Calculated properties

Q: What does DSH give for Sb2Ge2O7 (C2/m) (at 12 GPa)?
A: The calculated energy band gap is 3.19 eV.

Q: What does rVV10 give for HfSSe (#156) (-2% equibiaxial strain in (0001)) (remark: doubtful: the gap is so narrow that the bands may be crossed or inverted)?
A: The calculated energy band gap is 0.05 eV.

Q: What does MGGAC give for SnC2N2Se2 (#2) (using the SnC2N2S2 cell parameters)?
A: The calculated energy band gap is 2.52 eV.

Task: estimate the PBEsol+D3 result for K5InO2S (#123).
Answer: calculated energy band gap 0.00 eV

Task: estimate the HISS result for Cd4Zn3S5Te2 (#160) (+1% equibiaxial strain in (0001)).
Answer: calculated energy band gap 0.91 eV

Task: estimate the hybrid DFT (HSE06) result for GaSb (gallium(III) antimonide).
Answer: calculated energy band gap 0.82 eV
Experiment gives it a band gap of 0.7 eV (ZnS type, 298 K).

Task: estimate the HISS result for V6AlGe (#38).
Answer: calculated energy band gap 0.00 eV

Q: What does LDA+SOC give for Co4Ni (#71)?
A: The calculated energy band gap is 0.00 eV.

Task: estimate the optB86b-vdW result for Nb2MoO8 (P1) (+1.6% biaxial strain in the (001) plane).
Answer: calculated energy band gap 2.15 eV

Q: What does HLE17 give for Be2Zn2TeS3 (#8)?
A: The calculated energy band gap is 2.88 eV.

Q: What does TPSSh give for RbLiMgS2 (I-4m2) (on the lattice of KLiMgS2)?
A: The calculated energy band gap is 4.15 eV.

Q: What does HISS give for Hf5Al (#65)?
A: The calculated energy band gap is 0.00 eV.

Task: estimate the HSE12 result for HfTiN2O (#107) (+1.6% equibiaxial strain in (110)).
Answer: calculated energy band gap 2.46 eV

Task: estimate the TASK result for AuAlSe2 (#115).
Answer: calculated energy band gap 1.07 eV

Task: estimate the PBEsol+DMFT result for Fe3ZnC (#221).
Answer: calculated energy band gap 0.00 eV

Q: What does OFR2 give for RhCu2Ga (#123) (ε_[110] = +3%, uniaxial)?
A: The calculated energy band gap is 0.00 eV.